[r2SCAN meta-GGA] ScZrAu₂Ga₂ (#187): permittivity at 633 nm (ε1) = 4.4, permittivity at 633 nm (ε2) = 25
[r2SCAN meta-GGA] ScAuZn2 (Fm-3m): permittivity at 633 nm (ε1) = -0.26, permittivity at 633 nm (ε2) = 21
[r2SCAN meta-GGA] La₂Au₃Sn (#25): permittivity at 633 nm (ε1) = -0.54, permittivity at 633 nm (ε2) = 15
[r2SCAN meta-GGA] V₄AuGeC₂ (#187): permittivity at 633 nm (ε1) = -4.4, permittivity at 633 nm (ε2) = 25
[r2SCAN meta-GGA] TbZn₁₂ (#139): permittivity at 633 nm (ε1) = 4.1, permittivity at 633 nm (ε2) = 34
[r2SCAN meta-GGA] HfTiSn (#189): permittivity at 633 nm (ε1) = -4.5, permittivity at 633 nm (ε2) = 15
[r2SCAN meta-GGA] Hf₂RuAu₃ (#99): permittivity at 633 nm (ε1) = 16, permittivity at 633 nm (ε2) = 15
[r2SCAN meta-GGA] Ba₂LaCu₆ (#191): permittivity at 633 nm (ε1) = -5.9, permittivity at 633 nm (ε2) = 11
[r2SCAN meta-GGA] BaAg₄Sb₂ (#136): permittivity at 633 nm (ε1) = 6.8, permittivity at 633 nm (ε2) = 22
[r2SCAN+rVV10] ScSe (#63): permittivity at 633 nm (ε1) = -1.7, permittivity at 633 nm (ε2) = 4.4
[r2SCAN meta-GGA] Nb₅Mn₃ (#123): permittivity at 633 nm (ε1) = 2.9, permittivity at 633 nm (ε2) = 43
[r2SCAN meta-GGA] ScMgAu2Al2 (P-3m1): permittivity at 633 nm (ε1) = -3.4, permittivity at 633 nm (ε2) = 17
[r2SCAN meta-GGA] Zr₂SiP₃ (#115): permittivity at 633 nm (ε1) = 11, permittivity at 633 nm (ε2) = 17
[r2SCAN meta-GGA] Mo₅Ge₃ (#140): permittivity at 633 nm (ε1) = 4.7, permittivity at 633 nm (ε2) = 26
[r2SCAN meta-GGA] Ba₄RhAg₂ (#12): permittivity at 633 nm (ε1) = -0.67, permittivity at 633 nm (ε2) = 14
[r2SCAN+rVV10] La₆Ru₂PtCl₃ (#12): permittivity at 633 nm (ε1) = 7.0, permittivity at 633 nm (ε2) = 11